Simulation summary

compound  space group  functional  hull distance [meV atom⁻¹]  cohesive energy [eV atom⁻¹]  theoretical density [g/cc]
AgSrP  I41md  r²SCAN  61  3.51  5.29